First-principles data

CsK₂AsO₄ (I4̄2m) / r2SCAN+D4 / calculated minimum vertical band gap 4.314 eV
HfTi₂WN₄ (Pmm2) / DFT-PBEsol (remark: without LO-TO splitting) / highest optical phonon frequency at Γ 716 cm⁻¹
PtAl₃ (P3̄m1), lattice parameters set to CuAl₃ values / DFT (r2SCAN) / average nearest-neighbor distance 2.665 Å / average Pt-site bond length (12 nearest neighbors) 2.703 Å
Sr3V2O8 (R-3m) / OFR2 / ΔH_f -3.0 eV atom⁻¹
3R-silver gallium oxide / hybrid DFT (HSE06) / calculated electronic band gap 2.1 eV [lab value: band gap = 2.4 eV (α)]
Be₂Zn₂SeS₃ (Cm) / hybrid DFT (HSE06) / calculated electronic band gap 3.9 eV
YBiO₃ (R3c) / DFT (r2SCAN) / volume 16 Å³ per atom
4H-germanium, uniaxial strain ε = -2.4% along [112̄0] / DFT-PBEsol (remark: without LO-TO splitting) / highest optical phonon frequency at Γ 292 cm⁻¹ [lab value: unstrained Ge (diamond type, Fd-3m): highest zone-centre phonon = 301 cm⁻¹ (Raman scattering)]
Cu₂Al₂S₃Te (C2), +0.75% equibiaxial strain in (100) / DFT (r2SCAN) / lowest optical phonon frequency at Γ (imaginary shown as negative) 72.07 cm⁻¹ / ⟨ε_∞⟩ 6.732 / zero-frequency electronic refractive index (directional average) 2.595
HgZnTe₂ (P4̄m2), -3% equibiaxial strain in (001) / hybrid DFT (HSE06) / calculated electronic band gap 0.9 eV
Sr₂CoAuP (P4/mmm) / hybrid DFT (HSE06) / average DOS within approximately ±0.2 eV of the Fermi level 0.377 states/eV per atom / elastic constant C11 104.2 GPa / elastic constant C12 16.53 GPa / elastic constant C13 -0.80 GPa / elastic constant C33 208.7 GPa / elastic constant C44 -0.59 GPa
YZrB4 (P6/mmm), 1 + 1 superlattice / HSE12s / elastic constant C33 414.6 GPa / elastic constant C44 222.6 GPa / Poisson's ratio (Hill) 0.118 / isotropic aggregate V_P 9.410 km s⁻¹ / polycrystalline transverse sound velocity 6.193 km s⁻¹ / Debye temperature from elastic wave velocities 908.0 K